aluminum nitride, Zr–Y complex (Zr_Al–Y_Al), charge -1, spin 1, about Cs symmetry, nucleus: Al with 4 N at 1.86 to 1.89 Å, 2.91 Å from the atom with the most spin, mean of 2 alike | hybrid DFT (HSE06) (remark: sensitive to the k-mesh; the isotropic part lacks core polarization) | ²⁷Al principal hyperfine constant Aii (smallest in magnitude): 0.95 MHz | principal ²⁷Al hyperfine coupling of second-largest magnitude: 1.60 MHz | principal ²⁷Al hyperfine coupling of largest magnitude: 4.10 MHz
alpha-Al2O3 in R-3c, Tc on Al's site, charge -1, spin 1/2, about C3 symmetry, nucleus: Al with 6 O at 1.87 to 1.98 Å, 2.65 Å from the atom with the most spin | hybrid DFT (HSE06) (remark: the isotropic part lacks core polarization) | ²⁷Al principal hyperfine constant Aii (smallest in magnitude): -4.85 MHz | principal ²⁷Al hyperfine coupling of second-largest magnitude: -8.01 MHz | principal ²⁷Al hyperfine coupling of largest magnitude: -8.01 MHz